Q: What does PET-MAD-S 1.6 (machine-learned potential) give for 2H-SiC (P63mc) (+2.4% biaxial strain in the (11-20) plane)?
A: The elastic strain energy is 18.52 meV atom⁻¹ and the mean in-plane stress (negative in compression) is 11.59 GPa.

Task: estimate the DFT (LDA) result for FeB-type titanium monosilicide (Pnma) (+1% (001) biaxial strain) (remark: without LO-TO splitting).
Answer: highest optical phonon frequency at Γ 452 cm-1

Task: estimate the AM05 result for Ca2LuWO6 (C2/m) (on the lattice of Sr2LuWO6).
Answer: theoretical energy band gap 0.00 eV

Q: What does AM05 give for MoWO6 (Cmm2) (remark: doubtful)?
A: The reciprocal of the direction-averaged inverse hole effective mass is 1.685 m0.

Task: estimate the MACE-MPA-0 (machine-learned potential) result for YZnSn2 (P4/nmm) (-0.5% (001) biaxial strain).
Answer: elastic strain energy 0.436 meV atom⁻¹ and mean in-plane stress (negative in compression) -0.598 GPa

Task: estimate the DFT-r2SCAN result for Ga4N3P (Cm).
Answer: volume 13.4 Å³/atom

Task: estimate the PET-OMat-S (machine-learned potential) result for Li2S (lithium sulphide) (Pnma) (-1.5% biaxial (100) strain at constant perpendicular cell length).
Answer: elastic strain energy 2.126 meV atom⁻¹ and mean in-plane stress (negative in compression) -1.638 GPa

Task: estimate the mTASK result for MgZn4Se5 (I-4).
Answer: reciprocal of the direction-averaged inverse hole effective mass 0.405 m0

Q: What does DFT-PBEsol give for Mg2ZrTi (P4mm)?
A: The electronic DOS in a window of about ±0.2 eV centered on the Fermi energy is 0.649 states/eV per atom, the average Fermi velocity is 3.432 10⁵ m/s, the direction-averaged Drude plasma frequency is 3.740 eV, the basal-plane Drude plasma energy ħω_p is 4.102 eV, the intraband plasma frequency ω_p (E ∥ c) is 2.883 eV and the product of resistivity and electron mean free path, averaged over directions is 16.93 10⁻¹⁶ Ω m².

Q: What does DFT-r2SCAN give for NbCd3 (Pm-3m)?
A: The electronic DOS in a window of about ±0.2 eV centered on the Fermi energy is 0.418 states/eV per atom, the average Fermi velocity is 4.856 10⁵ m/s, the Hill-averaged shear modulus G_H is 52.86 GPa, the Young's modulus E in the Hill approximation is 136.0 GPa, the elastic modulus C11 is 154.9 GPa and the elastic modulus C12 is 81.89 GPa.

Q: What does DFT-PBEsol give for BaCa2Ta2O8 (R3m)?
A: The highest Gamma-point phonon wavenumber of the calculated cell is 946.0 cm-1.

Q: What does DFT-PBEsol give for LaBi2O4Br (P4/mmm) (-0.8% uniaxial strain along [100]) (remark: without LO-TO splitting)?
A: The highest optical phonon frequency at Γ is 502 cm-1.

Q: What does DFT-r2SCAN give for AuCu2In (I-4m2)?
A: The formation energy from the elements is -0.06 eV/atom.

Q: What does DFT-PBEsol give for LuCoPO (P4/nmm)?
A: The net spin moment is 0.11 μ_B/atom.

Q: What does HISS give for RbBa2O6At (R-3)?
A: The theoretical energy band gap is 4.16 eV.

Task: estimate the r2SCAN+SOC result for Y4SiGeS2 (I-4m2).
Answer: formation energy from the elements -1.70 eV/atom